Calculated properties

## ordered In₀.₅Ga₀.₅Se, 2D sheet
HSE06 results
remark: doubtful: it includes the strain energy of another functional's geometry
enthalpy of mixing from the two-dimensional end members InSe and GaSe of the same structure type: 14.13 meV/atom

## In₅GaSe₆, 2D sheet
revPBE results
remark: doubtful: it includes the strain energy of another functional's geometry
enthalpy of mixing from the two-dimensional end members InSe and GaSe of the same structure type: 6.499 meV/atom